First-principles data

| Crystal | System | Functional | Result |
|---|---|---|---|
| GaN(10-10) with NH2 on every surface Ga and H on every surface N, one per atom | reaction N-GaMe2* + NH2 → N-GaMe(NH2)* + Me (ligand's substitution by a radical; following N-H* + GaMe3 → N-GaMe2* + CH4; the grafted Ga is bonded to one N and one NH2 of the surface), surface cell area 0.99 nm² | r2SCAN+rVV10 | Ga-N internuclear distance across the new bond in the optimized product structure 1.91 Å |
| AlN(000-1) with adsorbed H | reaction GaCH3(g) + H* → GaH(CH3)* (insertion in a surface bond) at a surface N atom, θ(H) = 3/4, in-plane cell area 1.00 nm² | r2SCAN+rVV10 | Ga-N internuclear distance across the new bond in the optimized product structure 2.08 Å; Ga-H internuclear distance across the new bond in the optimized product structure 1.58 Å |